First-principles data

initially clean Mo(100) with 7.6 F atoms added per nm², recoil ejection of MoF from the surface, collective kick of the MoF unit (shared ligands in) along the surface normal, outward, 8 Mo–Mo and 1 F–Mo bonds to the surface, Mo at −1.60 Å relative to the highest atom, 0.79 nm² cell, 0 K, one 7.767 eV trajectory by r2SCAN molecular dynamics => displacement of the most displaced slab atom as the departing MoF clears the surface 0.22 angstrom